| compound | space group | case | functional | remark | result |
|---|---|---|---|---|---|
| In₃GaAs₃P | P4/mmm, no. 123 | -2.4% biaxial strain in the (001) plane | hybrid DFT (HSE06) | - | calculated bandgap 0.00 eV |
| BaNiO₂ | Cmcm, no. 63 | +0.8% biaxial strain in the (100) plane | rigid-ion Morse (force field) | doubtful: it relaxed to a cell whose proportions differ from the given one's by over 8% | elastic strain energy 0.854 meV per atom; average in-plane stress (tensile positive) 0.974 GPa |
| Y2ZnMnO6 | C2/m | no spin | DFT (r2SCAN) | - | volume 11.0 Å³/atom |
| Ni₂Pd₄Co₃In₃ | P3m1, no. 156 | - | DFT (r2SCAN) | - | calculated bandgap 0.00 eV |